Computed values

According to r2SCAN, an O atom (bonded to 1 Ga and 2 Zn; 2.88 Å from the defect) at an O vacancy holding two H (charge 0; as two H on metals; the missing O was bonded to 1 In and 3 Zn; nearest metals Zn at 1.8 Å, In at 1.9 Å, Zn at 2.0 Å, Zn at 3.2 Å and Zn at 3.2 Å) in amorphous InGaZnO4 of low density (4.75 g/cm³) (remark: such values missed their lab check; a learned potential made the glass; includes a lasting rearrangement of the glass) has a ¹⁷O quadrupolar coupling constant C_Q of 5.11 MHz and a η$_{Q}$ of 0.45.

According to HSE06 on r2SCAN geometries, an O atom (neighbours Ga at 1.92 Å (which has 4 O), Ga at 2.02 Å (4 O), In at 2.32 Å (6 O), In at 2.41 Å (7 O); 2.63 Å from the defect) at an O vacancy with one H 4.4 Å away (charge +1; as H on metal; the missing O was bonded to 1 In and 2 Ga; the metals nearest to the vacant site are Ga at 2.1 Å, Ga at 2.5 Å, In at 2.7 Å, In at 3.1 Å and Ga at 3.2 Å) in amorphous oxide of In and Ga in the atomic ratio 2:1 (remark: such values missed their lab check; a learned potential made the glass; the sign means little, as η is near 1) has a ¹⁷O quadrupolar coupling constant C_Q of 2.73 MHz and a η$_{Q}$ of 0.91.